DFT results

compound  space group  theory  bulk modulus [GPa]
CdGaAlSSe3  P1, triclinic  HSE12  38